Computed values

As2O8ScTl3 (P-3m1) by r2SCAN + spin-orbit coupling -> r²SCAN energy gap with spin-orbit interaction 3.50 eV
NaNiPaSe3 (Cmcm) by DFT-r2SCAN -> average QTAIM charge of Na 0.88 e, average QTAIM charge of Ni 0.11 e, average QTAIM charge of Pa 2.04 e, average QTAIM charge of Se -1.01 e